## NaTcBr5 (C2/c)
r2SCAN+rVV10 shifted to the HSE06 gap results
calculated energy difference ΔE (absorption onset minus band gap): 0.10 eV
direct absorption onset at α = 10 μm⁻¹: 2.04 eV
absorption coefficient at 589 nm from direct transitions: 11 per μm
limiting efficiency of a 0.5-micrometre-thick solar cell based on the direct absorption spectrum: 24.3 %

## WTiCa2O6 (P-1)
r2SCAN+U results
electron DOS mass m_de: 1.1 m_0
conduction-band effective DOS at 300 K: 2.7e+19 per cm³
energy separation to the next conduction band of the same spin: 0.35 eV
effective mass of holes: 3.5 m_0
m_h* (DOS): 7.3 m_0
effective density of states at the valence band edge at 300 K: 5e+20 per cm³

## SnRh2Mg (P4/mmm)
DFT-r2SCAN results
Fermi-level DOS including spin-orbit effects: 0.26 per eV per atom

## C14H15NO3S (P2_1)
r2SCAN+rVV10 results
dE_g/dP: -134 meV/GPa
calculated hydrostatic deformation potential of the gap (dE_g/dlnV): 1.49 eV
calculated volume deformation potential of the minimum direct band gap: 1.48 eV
bulk modulus B: 11.1 GPa